tantalum(V) oxide (Ta2O5) (space group Cm), sheared by +1.5% between the [100] and [010] axes by DFT (PBEsol) => hole effective mass mh* harmonically averaged over directions 2.278 m0, energy difference ΔE with respect to the unstrained lattice 0.684 meV atom⁻¹, τ_shear 1.083 GPa
Si2GeO6 (space group C2), [100] axis strained uniaxially by +1.5% by DFT (PBE) (remark: doubtful) => hole effective mass mh* harmonically averaged over directions 3.284 m0